- intermetallic Mg₃Ni₂In₂ (R3̄m): BEEF-vdW (remark: doubtful: it includes the strain energy of another functional's geometry) formation energy per atom -0.14 eV/atom
- tantalum niobium arsenide (TaNb₂As) (I4̄): HSE06 hybrid DFT (remark: doubtful: it includes the strain energy of another functional's geometry) formation energy per atom -0.55 eV/atom
- (010)-oriented intermetallic MgRuGa₂ surface (P2₁/c), d_slab = 11.1 Å: PET-OMat-S (machine-learned potential) γ_surf 1.38 J m⁻²
- Al₄C₂SSe (I4̄): r2SCAN meta-GGA a 5.099 angstrom, c-axis length 9.740 angstrom
- potassium gold bromide (K₂AuBr₄) (P4/mmm), neutral bromine on the gold site, supercell of 28 atoms: r2SCAN meta-GGA average outward displacement of the defect's nearest neighbors 0.733 angstrom, largest host-atom relaxation distance 0.733 angstrom
- magnesium lanthanum tin oxide (MgLa₂SnO₆) (R3̄), (112̄0) surface plane, d_slab = 11.4 Å: MACE-MPA-0 (machine-learned potential) γ_surf 0.99 J m⁻²
- Sc5SnBi4 (I4/m), (110) surface, 6.6 Å film: BEEF-vdW density of states N(E) averaged over approximately E_F ± 0.2 eV 0.617 states/eV per atom
- Ni2AuIn2 (P4/mbm), (100) surface, 3.4 Å film: PET-OMat-S (machine-learned potential) γ_surf 1.16 J m⁻²